Formula & Space group & System & Functional & Energy of formation [eV per atom] & observed \\
\hline
SrCeV$_{2}$O$_{8}$ & I$\bar{4}$, tetragonal & no spin & r2SCAN+U & -2.98 & - \\
Ac5InTe4 & I4/m & - & r2SCAN+rVV10 & -1.56 & - \\
MgZn$_{3}$GaAsSe$_{4}$ & R3m, rhombohedral & - & r²SCAN & -0.87 & - \\
Be5Se4S & P3m1 & - & r2SCAN+rVV10 & -0.99 & - \\
CaSi(BO3)2 & R-3 & - & r²SCAN & -2.90 & - \\
Na$_{2}$Tl$_{12}$TiNb$_{6}$O$_{24}$ & C2/m, monoclinic & - & HSE & -1.90 & - \\
V$_{4}$CP$_{3}$ & P6$_{3}$/mmc, hexagonal & - & r²SCAN & -0.85 & - \\
SnO & Pmn21 & - & r2SCAN+rVV10 & -1.33 & SnO (tetragonal, P4/nmm): formation enthalpy = -286 kJ/mol \\
Co3SnGe2 & P-62m & - & r²SCAN & 0.01 & - \\
GeAs$_{2}$Te$_{4}$ & R$\bar{3}$m, rhombohedral & - & r2SCAN+D4 & 0.01 & - \\
CsAl(CN$_{2}$)$_{2}$ & Fdd2, orthorhombic & no spin & r²SCAN & -0.62 & - \\
CuTiMoO$_{6}$ & C2, monoclinic & - & r²SCAN & -2.13 & - \\
ErZr3Hg4 & Im-3m & - & r²SCAN & -0.27 & - \\
MgZnAsI & P-3m1 & - & r²SCAN & -0.72 & - \\
Na$_{3}$SrO & P4/nmm, tetragonal & - & r²SCAN & -1.15 & - \\
Mg7Ti9N16 & P2/m & - & r²SCAN & -1.62 & - \\
Ag$_{2}$Au & Immm, orthorhombic & - & r²SCAN & -0.07 & - \\
post-perovskite calcium metastannate & - & - & r²SCAN & -2.47 & - \\
diarsenic tritelluride & P2$_{1}$/c, monoclinic & - & r2SCAN+rVV10 & 0.02 & As2Te3 (C2/m): formation enthalpy = -9 kcal/mol, or -0.078 eV/atom (298 K) \\
Nb$_{4}$As$_{3}$N & P6$_{3}$/mmc, hexagonal & - & r²SCAN & -0.84 & - \\
K$_{2}$Ta$_{2}$O$_{5}$ & P4$_{2}$/mmc, tetragonal & - & r²SCAN & -2.58 & - \\
indium monobismuthide & Fm$\bar{3}$m, cubic & - & r²SCAN & 0.03 & - \\
Ba$_{2}$HgGe & Fm$\bar{3}$m, cubic & - & r2SCAN+rVV10 & -0.66 & - \\
MnSiP$_{5}$ & Cm, monoclinic & - & r²SCAN & -0.27 & - \\
AuIn$_{3}$Te$_{5}$ & C222, orthorhombic & - & r2SCAN+rVV10 & -0.34 & - \\
Ba$_{3}$Al$_{2}$ThO$_{8}$ & P2$_{1}$, monoclinic & - & GGA-PBEsol & -3.13 & - \\
PtSiS & P2$_{1}$3, cubic & - & r2SCANh & -0.84 & - \\
Ir$_{3}$Si & I4/mcm, tetragonal & - & r²SCAN & -0.40 & formation enthalpy = -36.7 kcal/mol, or -0.398 eV/atom (298 K) \\
LiLa2Mg16 & R3m & - & r²SCAN & -0.08 & - \\
Zr$_{6}$CuCd$_{2}$ & P$\bar{6}$2m, hexagonal & - & GGA-PBEsol & -0.05 & - \\
Tc8GeSi & Amm2 & - & r²SCAN & -0.08 & - \\
Cs6PdTa4F28 & P-1 & - & r2SCAN+rVV10 & -3.34 & - \\